compound, symmetry, method, cell volume per atom [Å³ per atom]
Ba2PtS3, #71, r²SCAN+rVV10, 26.7